r2SCAN run on SnHf2C MAX phase, neutral C vacancy defect, C-rich growth conditions finished: ΔEf = 3.55 eV
r2SCAN run on BeGeN2 (Pca2_1), neutral Be vacancy defect, Be-rich growth conditions finished: ΔEf = 6.49 eV
r2SCAN run on filled beta-Mn-type Pt2Mo3N, neutral N vacancy defect, N-rich growth conditions finished: ΔEf = 2.64 eV
r2SCAN run on MgAlCrO4 (Imma), neutral O vacancy, O-rich finished: ΔEf = 5.99 eV